DFT results

[TM] LiCN (#62), shear strain of +1.2% between the [001] and [010] directions (remark: doubtful): hole mass (harmonic mean over directions) = 5.245 m_e
[r²SCAN+rVV10] B2S2O9 (#5) (remark: doubtful): hole mass (harmonic mean over directions) = 2.813 m_e
[r2SCAN] NaSbO2 (#15): hole mass (harmonic mean over directions) = 0.898 m_e
[rMS-RPBEl] GaAl5SbAs5 (#25), shear strain of +3% between the [100] and [010] directions: hole mass (harmonic mean over directions) = 0.256 m_e, energy relative to the unstrained cell = 2.060 meV/atom, shear stress = 0.889 GPa
[mBJ] In2GaAlO6 (#8), (010) biaxial strain, ε = +1% (remark: doubtful): hole mass (harmonic mean over directions) = 3.791 m_e
[r2SCAN] HfSnO4 (P4/nmm): hole mass (harmonic mean over directions) = 0.941 m_e
[MS1] RaPbCl6 (R-3), on the lattice of RaSnCl6: hole mass (harmonic mean over directions) = 2.296 m_e
[PBEsol] Ca2HfO4 (#139): hole mass (harmonic mean over directions) = 1.401 m_e
[TASK] Fr3RbCu4 (#47): hole mass (harmonic mean over directions) = 0.189 m_e
[SOGGA] FrMnBi (#129): hole mass (harmonic mean over directions) = 0.715 m_e, largest spin moment on one atom = 3.891 μB, orbital moment of the most magnetic element = 0.100 μB
[r2SCAN] AuTaBr6 (#148) (remark: doubtful): hole mass (harmonic mean over directions) = 0.671 m_e
[r2SCAN] Ca2AlTaO6 (#225) (remark: doubtful): hole mass (harmonic mean over directions) = 1.138 m_e
[r²SCAN+D3(BJ)] SOCl2 (#14) (remark: doubtful): hole mass (harmonic mean over directions) = 4.413 m_e
[LDA] PbIn2O4 (#227): hole mass (harmonic mean over directions) = 1.304 m_e
[r²SCAN+D3(BJ)] CO2-III (#64), 6 GPa: hole mass (harmonic mean over directions) = 2.016 m_e
[r²SCAN+D3(BJ)] F (#69), 2 GPa (remark: doubtful): hole mass (harmonic mean over directions) = 2.512 m_e